{"compound": "ScBeSi", "space_group": "P-62m, hexagonal", "method": "DFT-r2SCAN", "net spin moment [μ_B/atom]": 0.00}